Calculations on ordered In0.75Ga0.25Sb (R3m) with r2SCAN yield a density ρ of 5.556 g/cm3, an average nearest-neighbor distance ⟨dNN⟩ of 2.769 Å, a unit cell dimension a of 4.564 Å, a c-axis length of 44.79 Å and a mean distance d_avg of the 4 nearest atoms from the Sb site of 2.797 Å.
Calculations on TiSnS4 (P-3m1) (-0.8% (0001) biaxial strain) with LDA (remark: without LO-TO splitting) yield a highest optical phonon frequency at Γ of 379 cm⁻¹.
With r2SCAN, we obtain for ordered GaTe0.5S0.5 (Fmmm) (at 1.5 GPa) a unit cell dimension a of 6.400 Å, a unit-cell parameter b of 10.88 Å, a c-axis length of 11.18 Å, a density ρ of 5.105 g/cm3, an average nearest-neighbor distance ⟨dNN⟩ of 2.604 Å and a smallest first-neighbour distance of sulfur of 2.295 Å.
Calculations on Be15Nb6Mn8 (Fm-3m) with PBE yield a net magnetization of 0.5 μB/atom.
With HSE06, we obtain for PbAl2HfO6 (R32) a computed minimum vertical band gap of 4.452 eV.
With PBEsol, we obtain for ordered Cd0.5Zn0.5S (P-4m2) (+2.25% (001) biaxial strain) a static dielectric constant of 10.
Calculations on CoCu2 (Fm-3m) with PBE yield a volume per atom of 14 Å3/atom.
With LDA, we obtain for perovskite caesium cadmium fluoride (+2% (111) biaxial strain) a computed minimum vertical band gap of 4.282 eV.
With PBE, we obtain for ZrVCl6 (Fm-3m) (remark: not the ground state) an E_f of -1.7 eV atom⁻¹.
With RPBE, we obtain for alpha-trisilicon tetranitride (P31c) a hole eff. mass (directional harmonic avg.) of 1.421 mₑ.
Calculations on a 2D sheet of NbWS3Se with PBE yield a density of states within about 0.2 eV of the Fermi energy of 0.523 states/eV per atom.
Calculations on rutile MnF2 (P42/mnm) (+2.4% biaxial strain in the (001) plane) with HSE03 (remark: not the ground state) yield a net magnetization of 1.7 μB/atom.
With optB88-vdW, we obtain for ordered MgS0.25Te0.75 (P-4m2) (+1.5% biaxial strain parallel to (001), zero out-of-plane strain) an E_strain of 3.841 meV/atom and a mean in-plane stress (negative in compression) of 1.267 GPa.
With PBEsol, we obtain for In8PAs7 (I-42m) (-0.75% biaxial strain in the (110) plane) a strain component in the direction normal to (110) of 0.583 %.
Calculations on Nb3Pt2Al7 (Fmmm) with PBE yield a computed band-gap energy of 0.0 eV.
Calculations on VMoCl4 (P2/m) with rev-vdW-DF2 yield a density of states within about 0.2 eV of the Fermi energy of 0.388 states/eV per atom, a DOS spin polarization near EF of 54.40 % and a largest local spin magnetic moment μ_spin of 1.978 μ_B.
With revPBE, we obtain for a sheet of NbWS2Se2 (+4.5% biaxial strain in its plane) a density of states within about 0.2 eV of the Fermi energy of 0.465 states/eV per atom, an E_strain of 52.21 meV/atom and a mean normal membrane stress (tension positive) of 5.234 N/m.
With optB88-vdW, we obtain for Sc2InN3 (Immm) a computed band-gap energy of 1.1 eV.
Calculations on perite (PbBiO2Cl) with PET-MAD-S 1.6 (machine-learned potential) yield a wavenumber of the lowest-lying optical phonon at the Brillouin zone centre (negative if imaginary) of 64.96 cm⁻¹.
Calculations on KNaNiF4 (Fmm2) (at 5 GPa) with PBE yield a net magnetization of 0.0 μB/atom.
With PBE+U, we obtain for EuFe4Co2Ge6 (Cmcm) an E_f of -0.2 eV atom⁻¹.
Calculations on VSnS2Se2 (P3m1) (+2% biaxial strain parallel to (0001), zero out-of-plane strain) with PBE+D3(BJ) yield a density of states within about 0.2 eV of the Fermi energy of 0.473 states/eV per atom, a DOS spin polarization near EF of 81.12 %, a largest local spin magnetic moment μ_spin of 1.245 μ_B, an E_strain of 7.517 meV/atom and a mean in-plane stress (negative in compression) of 2.645 GPa.
With PBE, we obtain for Ni6BSi2 (P-62m) (+1.6% biaxial strain parallel to (10-10), zero out-of-plane strain) a density of states within about 0.2 eV of the Fermi energy of 0.472 states/eV per atom, an E_strain of 7.166 meV/atom and a mean in-plane stress (negative in compression) of 6.687 GPa.
With LDA, we obtain for NbPBr (P-6m2) (-0.5% biaxial strain in the (0001) plane) a density of states within about 0.4 eV of the Fermi energy of 0.678 states/eV per atom.